1. RbAg3Cd(CN)6 in P312, trigonal: DFT (r2SCAN) (remark: signs depend on the cell's orientation) electronic contribution to the electro-optic coefficient r22 0.07 pm/V, electronic contribution to the electro-optic coefficient r41 0.00 pm/V
2. Cd3BeS4 in P-43m, cubic: DFT (r2SCAN) (remark: signs depend on the cell's orientation) electronic contribution to the electro-optic coefficient r41 -1.43 pm/V
3. Ba2MgBiSb in Cmc2_1, orthorhombic: r²SCAN and r²SCAN+rVV10 (remark: signs depend on the cell's orientation) electronic contribution to the electro-optic coefficient r23 0.79 pm/V, electronic contribution to the electro-optic coefficient r42 0.77 pm/V, electronic contribution to the electro-optic coefficient r33 0.42 pm/V, electronic contribution to the electro-optic coefficient r13 0.03 pm/V, electronic contribution to the electro-optic coefficient r51 0.03 pm/V
4. Cd2ZnSe2S in Cmc2_1, orthorhombic: r²SCAN and r²SCAN+rVV10 (remark: signs depend on the cell's orientation) electronic contribution to the electro-optic coefficient r33 2.11 pm/V, electronic contribution to the electro-optic coefficient r23 -1.04 pm/V, electronic contribution to the electro-optic coefficient r13 -0.97 pm/V, electronic contribution to the electro-optic coefficient r42 -1.04 pm/V, electronic contribution to the electro-optic coefficient r51 -0.98 pm/V
5. ZnAlBS4 in I-4: DFT (r2SCAN) (remark: signs depend on the cell's orientation) electronic contribution to the electro-optic coefficient r41 1.18 pm/V, electronic contribution to the electro-optic coefficient r63 1.19 pm/V, electronic contribution to the electro-optic coefficient r51 0.07 pm/V, electronic contribution to the electro-optic coefficient r13 0.07 pm/V
6. Tl3SbS3 in R3m, rhombohedral: r²SCAN and r²SCAN+rVV10 (remark: signs depend on the cell's orientation) electronic contribution to the electro-optic coefficient r51 0.45 pm/V, electronic contribution to the electro-optic coefficient r33 -1.78 pm/V, electronic contribution to the electro-optic coefficient r13 0.39 pm/V, electronic contribution to the electro-optic coefficient r22 0.42 pm/V
7. Ba4PdP2 in I-42d, tetragonal: r²SCAN and r²SCAN+rVV10 (remark: signs depend on the cell's orientation) electronic contribution to the electro-optic coefficient r63 -1.17 pm/V, electronic contribution to the electro-optic coefficient r41 -0.81 pm/V
8. Ca4ZnO5 in I4: DFT (r2SCAN) (remark: signs depend on the cell's orientation) electronic contribution to the electro-optic coefficient r33 -0.96 pm/V, electronic contribution to the electro-optic coefficient r51 0.06 pm/V, electronic contribution to the electro-optic coefficient r41 0.00 pm/V, electronic contribution to the electro-optic coefficient r13 0.06 pm/V
9. SrGeS2 in Pm, monoclinic: DFT (r2SCAN) (remark: signs depend on the cell's orientation) electronic contribution to the electro-optic coefficient r62 12.5 pm/V, electronic contribution to the electro-optic coefficient r11 4.19 pm/V, electronic contribution to the electro-optic coefficient r42 3.09 pm/V, electronic contribution to the electro-optic coefficient r21 8.87 pm/V, electronic contribution to the electro-optic coefficient r31 -1.26 pm/V, electronic contribution to the electro-optic coefficient r51 1.37 pm/V
10. MgCdTe2 in Pmc21: r²SCAN and r²SCAN+rVV10 (remark: signs depend on the cell's orientation) electronic contribution to the electro-optic coefficient r33 3.32 pm/V, electronic contribution to the electro-optic coefficient r23 -1.51 pm/V, electronic contribution to the electro-optic coefficient r51 -1.42 pm/V, electronic contribution to the electro-optic coefficient r13 -1.43 pm/V, electronic contribution to the electro-optic coefficient r42 -1.48 pm/V
11. ordered Mg0.2Cd0.8S in I-4, tetragonal: r²SCAN and r²SCAN+rVV10 (remark: signs depend on the cell's orientation) electronic contribution to the electro-optic coefficient r41 -1.33 pm/V, electronic contribution to the electro-optic coefficient r63 -1.33 pm/V, electronic contribution to the electro-optic coefficient r51 -0.99 pm/V, electronic contribution to the electro-optic coefficient r13 -0.99 pm/V
12. Bi4MgO8 in P1: DFT (r2SCAN) (remark: signs depend on the cell's orientation) electronic contribution to the electro-optic coefficient r33 2.09 pm/V, electronic contribution to the electro-optic coefficient r11 -2.40 pm/V, electronic contribution to the electro-optic coefficient r23 1.49 pm/V, electronic contribution to the electro-optic coefficient r42 1.28 pm/V, electronic contribution to the electro-optic coefficient r22 -3.37 pm/V, electronic contribution to the electro-optic coefficient r61 -1.23 pm/V
13. YAsO3 in R3m, rhombohedral: DFT (r2SCAN) (remark: signs depend on the cell's orientation) electronic contribution to the electro-optic coefficient r22 -0.93 pm/V, electronic contribution to the electro-optic coefficient r33 -1.11 pm/V, electronic contribution to the electro-optic coefficient r13 0.18 pm/V, electronic contribution to the electro-optic coefficient r51 0.20 pm/V
14. CdSe in R3m: r²SCAN and r²SCAN+rVV10 (remark: signs depend on the cell's orientation) electronic contribution to the electro-optic coefficient r33 -3.23 pm/V, electronic contribution to the electro-optic coefficient r13 1.57 pm/V, electronic contribution to the electro-optic coefficient r51 1.56 pm/V, electronic contribution to the electro-optic coefficient r22 -0.90 pm/V
15. α-quartz GeO2 in P3_121, trigonal: DFT (r2SCAN) (remark: signs depend on the cell's orientation) electronic contribution to the electro-optic coefficient r11 -0.76 pm/V, electronic contribution to the electro-optic coefficient r41 0.00 pm/V
16. 3R-ZrCl2: r²SCAN and r²SCAN+rVV10 (remark: signs depend on the cell's orientation) electronic contribution to the electro-optic coefficient r22 5.80 pm/V, electronic contribution to the electro-optic coefficient r33 0.98 pm/V, electronic contribution to the electro-optic coefficient r51 0.28 pm/V, electronic contribution to the electro-optic coefficient r13 0.09 pm/V
17. LaYO3 in C2, monoclinic: DFT (r2SCAN) (remark: signs depend on the cell's orientation) electronic contribution to the electro-optic coefficient r32 -0.07 pm/V, electronic contribution to the electro-optic coefficient r22 -0.05 pm/V, electronic contribution to the electro-optic coefficient r61 0.17 pm/V, electronic contribution to the electro-optic coefficient r12 0.17 pm/V, electronic contribution to the electro-optic coefficient r43 -0.07 pm/V, electronic contribution to the electro-optic coefficient r41 0.00 pm/V
18. beta-BaP2O6: DFT (r2SCAN) (remark: signs depend on the cell's orientation) electronic contribution to the electro-optic coefficient r63 -0.04 pm/V, electronic contribution to the electro-optic coefficient r52 -0.04 pm/V, electronic contribution to the electro-optic coefficient r41 -0.04 pm/V
19. Pb4Zr3TiO12 in Pm, monoclinic: DFT (r2SCAN) (remark: signs depend on the cell's orientation) electronic contribution to the electro-optic coefficient r33 0.71 pm/V, electronic contribution to the electro-optic coefficient r62 -0.80 pm/V, electronic contribution to the electro-optic coefficient r21 -0.77 pm/V, electronic contribution to the electro-optic coefficient r53 -0.58 pm/V, electronic contribution to the electro-optic coefficient r11 -0.09 pm/V, electronic contribution to the electro-optic coefficient r42 -0.10 pm/V
20. La3CuSiSe7 in P63: r²SCAN and r²SCAN+rVV10 (remark: signs depend on the cell's orientation) electronic contribution to the electro-optic coefficient r33 0.08 pm/V, electronic contribution to the electro-optic coefficient r13 -0.37 pm/V, electronic contribution to the electro-optic coefficient r51 -0.39 pm/V, electronic contribution to the electro-optic coefficient r41 0.00 pm/V
21. ordered Sr0.5Ca0.5As in P-62m, hexagonal: r²SCAN and r²SCAN+rVV10 (remark: signs depend on the cell's orientation) electronic contribution to the electro-optic coefficient r11 -0.41 pm/V
22. Na5Nd4Ge4O16F in I-4, tetragonal: DFT (r2SCAN) (remark: signs depend on the cell's orientation) electronic contribution to the electro-optic coefficient r63 -0.01 pm/V, electronic contribution to the electro-optic coefficient r41 -0.01 pm/V, electronic contribution to the electro-optic coefficient r13 0.13 pm/V, electronic contribution to the electro-optic coefficient r51 0.12 pm/V
23. SnO in Pmn2_1, orthorhombic: r²SCAN and r²SCAN+rVV10 (remark: signs depend on the cell's orientation) electronic contribution to the electro-optic coefficient r23 0.06 pm/V, electronic contribution to the electro-optic coefficient r42 0.07 pm/V, electronic contribution to the electro-optic coefficient r33 0.07 pm/V, electronic contribution to the electro-optic coefficient r51 1.32 pm/V, electronic contribution to the electro-optic coefficient r13 1.00 pm/V
24. SrTiGe2O7 in C2, monoclinic: DFT (r2SCAN) (remark: signs depend on the cell's orientation) electronic contribution to the electro-optic coefficient r32 -0.77 pm/V, electronic contribution to the electro-optic coefficient r43 -0.77 pm/V, electronic contribution to the electro-optic coefficient r22 0.22 pm/V, electronic contribution to the electro-optic coefficient r41 0.78 pm/V, electronic contribution to the electro-optic coefficient r12 0.03 pm/V, electronic contribution to the electro-optic coefficient r52 0.77 pm/V